ZnSO4 [Pnma], self-trapped hole by r2SCAN meta-GGA (remark: By its imaginary polar vibration the perfect crystal would distort at 0 K, and these numbers are for the undistorted form) => trapping energy E_trap 0.97 eV, level energy relative to the VBM (E − E_VBM) 2.72 eV, structural distortion energy ΔE_dist 1.75 eV, hopping activation energy E_a 0.29 eV
Sr₂Ti₃O₈ [C2/m, monoclinic] by r2SCAN meta-GGA => convex hull distance ΔE_hull 46 meV atom⁻¹, cohesion energy 6.48 eV per atom, density 4.29 g/cm³
GeSe₂ [Ibam, orthorhombic], (1 0 0) surface, Se-terminated, with Ge beneath by r2SCAN+rVV10 => directionally averaged tensile surface stress 0.0 N/m
monoclinic ZrO2 [P21/c], Pb on Zr's site by HSE06 hybrid DFT => ε(0/2−) − E_v 3.04 eV, E_c − ε(0/2−) 2.22 eV
ZnMo₂O₇ [P2₁, monoclinic], point defect F_O, site 2a at 0.25 0.79 0.41 by r2SCAN with HSE06 band edges => ε(+/0) − E_v 3.51 eV, donor ionization energy (+/0) 1.34 eV, acceptor ionization energy (0/−) 4.60 eV, E_c − ε(0/−) 0.25 eV
Rb₂Na₃ReO₆ [C2/m, monoclinic], point defect Ba_Rb by r2SCAN with HSE06 band edges (remark: further charges may be stable) => ε(+/0) − E_v 2.56 eV, donor ionization energy (+/0) 0.98 eV
ZnPt₃O₆ [Cmmm, orthorhombic], (1 1 0) surface, terminated by a half-occupied layer of ZnPt, with 2 O beneath, from the bulk band edges by r2SCAN meta-GGA => ionisation energy 5.08 eV
V-phase Sc₂AlSi₂, (1 0 0) surface, terminated by a half-occupied layer of Al, with Si beneath by r2SCAN meta-GGA => specific surface energy 1.40 J/m2
HfO₂ [Pca2₁, orthorhombic], Ti_Hf-Vac_Hf by HSE06 hybrid DFT (remark: Ti_Hf–v_Hf(-5) may not be converged; Ti_Hf–v_Hf can rearrange into a lower defect; v_Hf(-4) may not be converged; v_Hf can rearrange into a lower defect) => E_bind (Ti_Hf (q = -1) + Vac_Hf (q = -4) -> (Ti_Hf-Vac_Hf) (q = -5), energy cost of separating the pair) -0.40 eV
Ca2MnPt3Ge4 [P-4m2], (001) surface, ending in Ca over Ge by r2SCAN meta-GGA => E_vac − E_F 2.52 eV
double perovskite Sr₂YTaO₆, point defect Hᵢ, in the growth that favours it most by r2SCAN with HSE06 band edges => formation energy with the Fermi level at midgap 0.82 eV
VIrGe [F4̄3m, cubic], (3 1 1) surface, terminated by a half-occupied layer of Ir, with Ge beneath, from the bulk band edges by HSE06 hybrid DFT => EA 3.75 eV
double perovskite Ba₂MgMoO₆, (1 1 0) surface, terminated by 2 O, with Ba₂MgMoO₂ beneath, from the bulk band edges by r2SCAN meta-GGA => EA 3.63 eV
Cu2C5NH4SCl [Pc], (010) surface, ending in Cl over Cu and Cu, from the bulk band edges by HSE06 hybrid DFT => EA 3.36 eV
Tl₃SbS₄ [P1̄, triclinic], (0 0 1) surface, Tl-terminated, with S beneath, from the bulk band edges by r2SCAN+rVV10 => EA 3.57 eV
Cd₂SiAs₄ [Pnma, orthorhombic], point defect Se_As, site 4c at 0.1 0.25 0.96 by HSE06 hybrid DFT (remark: further charges may be stable) => ε(+/0) − E_v 0.76 eV, donor ionization energy (+/0) 0.02 eV
La₄Si₂O₇Se₃ [I4₁/amd, tetragonal], point defect Vac_O, site 16h at 0 0.03 0.17, in the growth that favours it most by r2SCAN with HSE06 band edges (remark: further charges may be stable) => formation energy with the Fermi level at midgap 1.54 eV
TiPtAl [P63/mmc], (10-10) surface, ending in PtAl over 2 Ti by r2SCAN meta-GGA => E_vac − E_F 4.97 eV
alpha-quartz SiO₂ [P3₂21, trigonal], F_O-Mg_Si by HSE06 hybrid DFT (remark: the host may rearrange around F_O–Mg_Si(+1)) => net magnetic moment of the defect with charge +1 0 Bohr magnetons
SrCa₂Ag₂Al₇ [R3̄m, rhombohedral], (101̄1) surface, Ca-terminated, with Al beneath and, on the other side, Ag-terminated, with 2 Al beneath by r2SCAN meta-GGA => averaged surface energy E_surf 0.98 J/m2, mean surface stress (f_xx + f_yy)/2 (tension positive) 1.0 N/m
ZrRuRhAl [F4̄3m, cubic], (1 0 0) surface, ZrAl-terminated, with RuRh beneath by r2SCAN meta-GGA => E_vac − E_F 3.62 eV
Sr₂BN₂F [Pnma, orthorhombic], (2 1 0) surface, N-terminated, with F beneath, from the bulk band edges by r2SCAN meta-GGA => ionisation energy 4.01 eV
ScBi₂ [I4/mmm, tetragonal] by r2SCAN+rVV10 => volume 27.7 A^3/atom
double perovskite La₂MgPtO₆, (0 0 1) surface, terminated by a half-occupied layer of La₂O₂, with 2 O beneath, from the bulk band edges by r2SCAN meta-GGA => ionisation energy 3.75 eV